Computed values

## short-circuited Cu(111)/ZrO2(001)/Cu(111) capacitor with a polar Pca2_1 film, 8 cation monolayers, single-domain state, abrupt contacts to face-centred cubic Cu strained onto the film, P defined relative to centrosymmetric cubic fluorite
PBEsol with a finer k-mesh on r2SCAN+rVV10 geometries results
remark: the same calculation in HSE06 missed its lab check
electron barrier Φe at the interface with positive bound polarization charge: 2.20 eV
hole SBH at the interface on the head side of the polarization vector: 1.64 eV

## bare Al(111), surface Al atom (bonded to 6 Al, and to Cl and Ti of the adsorbate; 0.3 Å above the adsorbate-free surface's top heavy atom) beside the adsorbed product of the step TiCl4 → TiCl3* + Cl*, coverage 0.91 per nm²
r2SCAN on r2SCAN+rVV10 geometries results
remark: the product may have lower forms
initial-state Bader charge of Al (no core hole): 0.50 e
Q_Bader of Al (final state, incl. core-hole charge): -0.72 e

## hexagonal hafnium metal (Hf) [P6_3/mmc, hexagonal], substitutional Zr
r2SCAN meta-GGA results
atomic magnetic moment of zirconium: 0 μB
relaxation volume ΔV_rel: 1.1 Å3
shortest zirconium-hafnium distance: 3.14 angstrom

## an O vacancy near the interface of amorphous Al2O3 on bixbyite In2O3(001), 0.0 Å into the amorphous Al2O3 from interface 2, at a site bonded to 2 Al + 2 In
TASK results
remark: one site in one model; shallow levels aren't counted; the defect moves or rebonds away from this site; includes a wider rearrangement of the stack; a lower structure may be missing
energetically favored charge state for a Fermi energy at the top of the bixbyite In2O3 valence band: 2 e
stable defect charge at EF − E_VBM = Eg in bixbyite In2O3: 0.00 e

## gallium(III) nitride (GaN), Mn–Ca complex (Mn_{Ga}–Ca_{Ga}), charge -1, spin 2, about Cs symmetry, nucleus: Ga with 4 N at 1.90 to 1.96 Å, 3.29 Å from the atom with the most spin, mean of 2 alike
HSE06 hybrid DFT results
⁶⁹Ga quadrupole coupling constant: -11.1 MHz
quadrupolar asymmetry parameter ηQ: 0.29
local spin population from Voronoi analysis: 0.007 electrons
spin-up minus spin-down s occupation in the atom's PAW sphere: 0.002 electrons
p-orbital spin population in the atom's PAW sphere: 0.003 electrons
d contribution to the site's PAW-sphere spin magnetisation: 0.002 electrons

## tetragonal silicon dioxide (SiO2) [P4_2/mnm, tetragonal], rutile prototype, Strukturbericht C4
r2SCAN meta-GGA results
Si Bader charge in its SiO_6 coordination unit: 3.28 e
O Bader charge in its OSi_3 coordination unit: -1.64 e

## SiBrN(CH3)2/C49-TiSi2(021) (Si-terminated, a < c < b)
optB88-vdW//rev-vdW-DF2 results
remark: the same calculation in rev-vdW-DF2 missed its lab check
formation energy against CH4(g), NH3(g), SiH4(g), HBr(g) and H2(g): -0.51 eV

## Pt(111) (clean surface), ordered monolayer of the phosphonic acid C10H6F17O3P (R-PO(OH)2 → RPO3H* + ½ H2, R = 1H,1H,2H,2H-perfluorodecyl), coverage 3 molecules nm⁻², 1 per surface cell
rev-vdW-DF2 results
remark: this kind of calculation missed its lab check; such tilts were far too large
chain tilt angle from the surface normal: 47 degrees

## hexagonal niobium disilicide (NbSi2) [P6_222, hexagonal], neutral Si vacancy defect, chemical-potential range limited by precipitation of the pure elements or by vacancies forming spontaneously, without other compounds as competing phases
PBEsol on r2SCAN geometries results
remark: not checked against measurements
formation energy in the Nb-rich limit: 1.78 eV
formation energy in the Si-rich limit: 2.77 eV

## inward diffusion of O at the Al-terminated NiAl(100) surface, the most weakly bound atom of an adsorbed layer of 10.6 O atoms/nm² (7 per cell), with the others left on the surface, from its most stable site up to 2.15 Å deep to that 2.15 to 4.3 Å deep
r2SCAN+rVV10 on rescaled rev-vdW-DF2 geometries results
remark: not checked against measurements; the layer reconstructs the surface, and other reconstructions may be lower; a whole plane shifted sideways, so it may depend on the slab's size; metastable, as a structure with a displaced host atom lies lower; the saddle leads to a state with a displaced host atom; not the effective barrier, as the route passes a lower minimum that would trap the atom
energy of the saddle point relative to the starting site, without zero-point energy: 1.83 eV

## N2H4(a) → NH2NH(a) + H(a) on Ru(0001) precovered with 2.9 trimethylenemethane/nm², 1.02 nm² cell, tmm: trimethylenemethane
RPBE//rev-vdW-DF2 results
remark: the reactant is unbound in this method, so this means little
barrier height from the adsorbed reactant to the transition state: 0.80 eV

## amorphous Ga-Zn-O with Ga:Zn = 2:1, O atom (bonded to 2 Ga and 1 Zn; 2.47 Å from the defect) at an O vacancy with two H 3.4 and 5.8 Å away (charge +2; as one H on metal and a hydroxyl; the missing O was bonded to 2 Ga and 1 Zn; the metals nearest to the vacant site are Ga at 1.7 Å, Ga at 2.0 Å, Zn at 2.2 Å, Ga at 3.3 Å and Zn at 3.4 Å)
r2SCAN meta-GGA results
remark: not checked against measurements; a learned potential made the glass; includes a lasting rearrangement of the glass; without the cell's charged background, about 0.2 eV higher per unit of positive charge; with the core hole its sign may differ
initial-state O 1s core-level shift (CLS) from the mean O binding energy in the defect-free film: 0.04 eV
initial-state contribution to the O 1s binding energy shift, referenced to the same atom with no defect present: 0.23 eV

## amorphous In-Ga-Zn oxide (In:Ga:Zn = 1:1:2), In atom (with a share of the trapped electrons; neighbours O at 2.10, 2.19, 2.20 and 2.30 Å; nearest metal Zn at 2.87 Å; 1.86 Å from the defect) at an O vacancy (charge 0; the missing O was bonded to 1 In, 1 Ga and 2 Zn; nearest metals Zn at 1.8 Å, In at 1.9 Å, Zn at 1.9 Å, Ga at 2.5 Å and Zn at 3.4 Å)
r2SCAN meta-GGA results
remark: such values missed their lab check, which had only other elements; a learned potential made the glass
¹¹⁵In quadrupolar coupling constant C_Q: -180 MHz
ηQ: 0.14

## magnesia (MgO), vacancy–Ga complex (Vac_{Mg}–Ga_{Mg}), charge +1, spin 1, about C2v symmetry, nucleus: Ga with 6 O at 1.97 to 2.10 Å, part of the defect, 3.57 Å from the atom with the most spin
HSE06 hybrid DFT results
remark: the isotropic part lacks core polarization
isotropic hyperfine parameter a(⁶⁹Ga): -2.38 MHz
⁶⁹Ga anisotropic hyperfine parameter b (A∥ = a + 2b): 0.22 MHz

## amorphous SiO2 capacitor with TiN(001) electrodes and 1.7 excess O atoms per nm², O atom (bonded to 2 Si at 1.57 to 1.59 Å with an angle of 154°; 2.5 Å from the defect's centre; 3.4 Å into the amorphous SiO2 from the electrode's outer plane) at interstitial O (1.8 Å into the amorphous SiO2 from the electrode's outer plane) in a stack
PBEsol ΔSCF on r2SCAN geometries results
remark: atoms' shifts narrowly missed their lab check; one small model of the interface; the shift's zero is unsure by a few tenths of an eV
O 1s CLS vs. the mean BE 3–5.5 Å from the metal in defect-free a-SiO2: -0.31 eV
O 1s binding energy shift due to initial-state effects, taking as reference the mean line 3 to 5.5 Å from the metal in the defect-free amorphous SiO2 layer: -0.58 eV
final-state (screening) contribution to the O 1s binding-energy shift with respect to the mean peak position 3–5.5 Å from the metal in amorphous SiO2 without the defect: 0.27 eV

## [VO(H3SiO4)2(H2O)3]⁺(aq), octahedral, singlet, ligand bound by 2 O, protonated at O ×6; ligand, in any protonation state: silicate
ωB97M-V/SMD//B3LYP-D4 with 12 explicit outer waters results
total intrinsic atomic orbital (IAO) charge on the outer waters: 0.59 e

## one Se atom on free-standing graphene with a divacancy whose 4 rim atoms are replaced by N
RPBE-D3(0) on r2SCAN+rVV10 geometries results
remark: r2SCAN+rVV10 missed the one such barrier measured; the top is no saddle, but the path's highest minimum; only between two bound sites, not for getting free; partly strain, at r2SCAN+rVV10's lattice constant
energy barrier from its landing spot through the sheet to the opposite side: 0.00 eV

## clean (10-10) surface of AlN, reaction NH3(g) → NH2* + H* (dissociative adsorption; NH2 goes to the Al atom and H to the N atom) at two top atoms that face each other across a trough (bare Al and bare N), slab model with a 1.23 nm² lateral cell
r2SCAN+rVV10 results
remark: this method missed its lab check on barriers
forward reaction barrier from the adsorbed state: 0.14 eV
ETS relative to separated reactants: -1.81 eV
backward reaction barrier: 0.28 eV

## trigonal tin(IV) sulfide (SnS2) [P-3m1, trigonal], 1T, (0001)[-1100] shear, other stresses relaxed
r2SCAN+rVV10 results
remark: the indices depend on the axes' setting, which may be turned 180° about c from the usual one
true (Cauchy) shear stress when sheared by 1.4%: 0.14 GPa
true (Cauchy) shear stress when sheared by 3.5%: 0.37 GPa
true (Cauchy) shear stress when sheared by 7%: 0.72 GPa
true (Cauchy) shear stress when sheared by 8.8%: 0.84 GPa
true (Cauchy) shear stress when sheared by 10.5%: 0.92 GPa
true (Cauchy) shear stress when sheared by 12.2%: 0.94 GPa

## adsorbed Pd cluster of size n = 3 on Ir(111), lowest-energy structure found, unreacted with the surface
r2SCAN+rVV10 results
remark: this method missed its lab check; this method wrongly makes the bulk metal magnetic
E_f/atom, referenced to the bulk metal: 0.25 eV

## fluorinated bixbyite In2O3(111) with 3.4 F/nm², ligand transfer F* + Ga(NMe2)3 → NMe2* + GaF(NMe2)2, which hands NMe2 to a top In atom (originally bonded to 3 O and 3 F), periodic surface cell, 1.78 nm² in area
r2SCAN+rVV10 results
remark: its electronic state is in doubt; the product has a lower form
length of the newly formed N-In bond in the product: 2.29 angstrom

## 2H-WSe2 (P63/mmc) with S on 2.08% of the Se sites (6.7×10²⁰ cm⁻³), bulk layered crystal, periodic array of neutral dopants, at the undoped r2SCAN+rVV10 lattice, no spin-orbit coupling
HSE06 on r2SCAN+rVV10 geometries results
remark: not checked against measurements
electron–dopant scattering potential (rms matrix element × cell volume) for states 0.64 Å⁻¹ apart and 0.01 eV from the band edge: 6 eV Å³

## the aqueous cleavage of the Ga-P bond of Ga(OH)2(H2O)-PH2 (a cluster model of GaP) by H3PO4, no further explicit waters, etchant at 1 mol/L, a path on which the metal first binds the new group
LC-ωPBE-D3(BJ)/SMD//B3LYP-D4 results
remark: this method missed its lab check; no saddle was found, so a constrained structure stands in for it; in ωB97M-V/SMD it lies below a neighboring minimum, so is no barrier from that side; includes the metal's uptake of water; the metal may hold too few waters
Gibbs free energy of TS3 (Ga-P bond cleavage) relative to the separated reactants at 25 °C: -29.5 kJ mol⁻¹

## one adsorbed Na atom on the bare (100) surface of TiN
r2SCAN+rVV10 results
remark: the program warned about an electronic state
nearest N neighbor distance in the transition-state geometry of the most favorable hop: 2.98 angstrom
adatom z coordinate at the saddle point of the easiest hop, with the clean surface's topmost atom at z = 0: 2.61 angstrom
Bader charge at the transition state for the most favourable hop: 0.46 e
adatom spin moment magnitude (Hirshfeld) at the lowest-barrier hopping saddle point: 0.34 μB